Au interstitial in a-Cu50Ta50, initially placed in the largest voids and relaxed, averaged over sites
functional: RPBE on r²SCAN geometries
remark: not checked against measurements; a learned potential made the glass
E_sol (ref. bulk Au): 0.30 eV
dissolution energy at the saddle point of the lowest-barrier hop, relative to bulk Au: 1.55 eV

the gas-phase dissociation TeCl4⁻ → TeCl3⁻ + Cl
functional: ωB97M-V//ωB97X-D3(BJ)
remark: not checked against measurements
dissociation energy at 0 K: 1.97 eV

dissociation of CuHF⁻ into CuH and F⁻ in the gas phase
functional: ωB97M-V//ωB97X-D3(BJ)
remark: not checked against measurements
dissociation energy at 0 K: 2.97 eV

hexagonal wurtzite AlN having Ca on 6.25% of its cation sites and compensating vacancies on 2.08% of its N sites, fully relaxed Al45Ca3N47 supercell, one special quasi-random structure
functional: r2SCAN
static k value perpendicular to the c-axis at fixed strain: 8.34
static dielectric constant parallel to c at constant strain, ε_∥^S: 10.84

InGaZnO4 in a low-density amorphous state at 5.53 g/cm³, Ga atom (bonded to 4 O; 3.27 Å from the defect) at an O vacancy holding one H (charge -1; as H on metal; the missing O was bonded to 1 Ga and 3 Zn; nearest metals Zn at 2.0 Å, Ga at 2.2 Å, Zn at 2.5 Å, Zn at 2.5 Å and Zn at 2.7 Å)
functional: r2SCAN
remark: such values missed their lab check; a learned potential made the glass; it may ionize in a larger cell; metals trap two of the electrons, and in HSE06 such forms are almost never as stable as charge +1
⁷¹Ga quadrupolar coupling constant C_Q: 6.8 MHz
asymmetry parameter η of the electric field gradient tensor: 0.86

a-Si3N4 with coverages of 4.3 nm⁻² for F and 4.3 nm⁻² for NH, etch step F2(g) → F (on a further H) + F (on a further N), with the surface's N-H parted, which frees HF (the first reaction of F2 near the Si-N back bond of (*N)3SiF), at a site with one N that starts bonded to Si at 1.74, Si at 1.77 and Si at 1.79 Å, 1.16 nm² cell
functional: r²SCAN+rVV10
remark: one patch of a glass that a learned potential made; one site of one small amorphous model; the surface is metastable, as it has a lower form
computed HOMO–LUMO gap of the thin slab before the step, including surface states: 4.04 eV

C2H4(ads) → 2 CH2(ads) on Mo3Si(110) with Si termination
functional: rev-vdW-DF2
remark: not checked against measurements
reaction energy relative to isolated adsorbed species, without coadsorbate interactions: 0.23 eV

MgO [Fm-3m], Cd atom occupying a Mg lattice site, charge state q = 0
functional: r²SCAN + T-matrix and Boltzmann transport
remark: this method missed its lab check
defect concentration for a 10% reduction in lattice thermal conductivity at 300 K: 2.6e+19 cm⁻³
defect concentration for a 50% reduction in lattice thermal conductivity at 300 K: 4.5e+20 cm⁻³

α-cristobalite SiO2(101) with 4.9 Si-CH3 per nm², band of the umbrella of CH3 bonded to Si (mixed with the Si-C stretch of CH3 bonded to Si; 8 modes per cell), 1.6 nm² cell
functional: PBEsol
remark: not checked against measurements; rough, from few k-points
I_IR per cell (in-plane, x + y): 48 km/mol

reaction iPr-amd* → CH3CH(CH2)NC(CH3)NCH(CH3)CH3* + H* on Co/Si-terminated CoSi(100), iPr-amd: N,N'-diisopropylacetamidinate
functional: rev-vdW-DF2
remark: not checked against measurements
reaction energy relative to isolated adsorbed species, without coadsorbate interactions: 0.05 eV

the gas-phase dissociative ionization e⁻ + NHF → NF + H⁺ + 2 e⁻
functional: B2GP-PLYP-D3(BJ)//ωB97X-D3(BJ)
remark: not checked against measurements
thermochemical threshold E_th(0 K): 16.64 eV

HfCl4 on a GaN(0001) slab with OH on three out of four top Ga atoms and H2O on the others, not dissociated, surface concentration 0.95E14 cm-2
functional: r²SCAN+rVV10
remark: not checked against measurements; the slab has an unscreened polarization field; the surface is metastable, as it has a lower form; a bond of the surface opens
adsorption energy, negative when adsorption is favourable: -2.25 eV